Calculated properties

1. hexagonal GeO2, Ge-site vacancy, charge -1, spin 1/2, about C1 symmetry, nucleus: Ge with 4 O at 1.74 to 1.77 Å, 1.77 Å from the atom with the most spin: DFT-HSE06 (remark: this charge is never the stable one; the isotropic part lacks core polarization) ⁷³Ge A-tensor principal component with the smallest absolute value 25.0 MHz, ⁷³Ge hyperfine principal value A2 (ordered by magnitude) 26.2 MHz, largest-magnitude principal value of the ⁷³Ge hyperfine tensor 27.3 MHz
2. Ge, complex of a monovacancy and an interstitial O atom, at the measured lattice, charge -1, spin 1/2, about Cs symmetry, nucleus: Ge with 3 Ge at 2.46 to 2.55 Å, with the most spin: DFT-HSE06 (remark: probably depends on the cell's size; sensitive to the k-mesh; the isotropic part lacks core polarization) ⁷³Ge A-tensor principal component with the smallest absolute value -225 MHz, ⁷³Ge hyperfine principal value A2 (ordered by magnitude) -226 MHz, largest-magnitude principal value of the ⁷³Ge hyperfine tensor -250 MHz
3. anatase O2Ti, Ge on the Ti site, charge +1, spin 1/2, about Cs symmetry, nucleus: Ge with 6 O at 1.83 to 1.97 Å, part of the defect, 1.97 Å from the atom with the most spin: DFT-HSE06 (remark: the isotropic part lacks core polarization) ⁷³Ge A-tensor principal component with the smallest absolute value 6.46 MHz, ⁷³Ge hyperfine principal value A2 (ordered by magnitude) 6.92 MHz, largest-magnitude principal value of the ⁷³Ge hyperfine tensor 7.40 MHz
4. beta-Si3N4 (P63/m), Ge on N's site, charge -2, spin 1/2, on the N site with 3 Si at a mean 1.74 Å, about Cs symmetry, nucleus: Ge with 3 Si at 2.19 to 2.22 Å, part of the defect, 2.19 Å from the atom with the most spin: DFT-HSE06 (remark: this charge is never the stable one; the isotropic part lacks core polarization) ⁷³Ge A-tensor principal component with the smallest absolute value 1.99 MHz, ⁷³Ge hyperfine principal value A2 (ordered by magnitude) 2.02 MHz, largest-magnitude principal value of the ⁷³Ge hyperfine tensor 2.63 MHz
5. zinc-blende SiGe (F-43m), vacancy of Ge next to interstitial F, an ordered alloy, charge -2, spin 1/2, about Cs symmetry, nucleus: Ge with 4 Si at 2.40 to 2.43 Å, 4.13 Å from the atom with the most spin, mean of 2 alike: DFT-HSE06 (remark: rough, as it's sensitive to the k-mesh; the isotropic part lacks core polarization) ⁷³Ge A-tensor principal component with the smallest absolute value -9.06 MHz, ⁷³Ge hyperfine principal value A2 (ordered by magnitude) -9.43 MHz, largest-magnitude principal value of the ⁷³Ge hyperfine tensor -13.8 MHz
6. alpha-quartz O2Si, complex of B on the Si site and Ge on the Si site, charge 0, spin 1/2, about C1 symmetry, nucleus: Ge with 4 O at 1.72 to 1.77 Å, part of the defect, 1.77 Å from the atom with the most spin: DFT-HSE06 (remark: the isotropic part lacks core polarization) ⁷³Ge A-tensor principal component with the smallest absolute value 23.3 MHz, ⁷³Ge hyperfine principal value A2 (ordered by magnitude) 24.0 MHz, largest-magnitude principal value of the ⁷³Ge hyperfine tensor 25.0 MHz
7. Si, complex of Ge on a lattice site and an interstitial Co atom, charge +1, spin 1, about C2v symmetry, nucleus: Ge with 4 Si at 2.39 to 2.43 Å and 1 Co at 2.77 Å, part of the defect, 2.77 Å from the atom with the most spin: DFT-HSE06 (remark: the isotropic part lacks core polarization) ⁷³Ge A-tensor principal component with the smallest absolute value -3.63 MHz, ⁷³Ge hyperfine principal value A2 (ordered by magnitude) -4.17 MHz, largest-magnitude principal value of the ⁷³Ge hyperfine tensor -4.33 MHz